At the HSE06 level, Ir on Hf's site in amorphous HfO2 (mean over sites) (remark: this method failed its lab check; a learned potential made the glass) shows an ε(+1/0) − E_v of 1.74 eV, an E_c − ε(+1/0) of 3.88 eV, an ε(0/-1) − E_v of 2.47 eV, an E_c − ε(0/-1) of 3.14 eV, an ε(-1/-2) − E_v of 3.78 eV and an E_c − ε(-1/-2) of 1.84 eV.
At the r2SCAN level, C on O's site in amorphous InGaZnO4 (mean over sites) (remark: the same calculation in HSE06 failed its lab check; a learned potential made the glass) shows an ε(+2/+1) − E_v of 1.75 eV, an ε(+1/0) − E_v of 1.77 eV, an ε(0/-1) − E_v of 1.90 eV, an ε(-1/-2) − E_v of 1.88 eV, an ε(+2/0) − E_v of 1.74 eV and an ε(+1/-1) − E_v of 1.92 eV.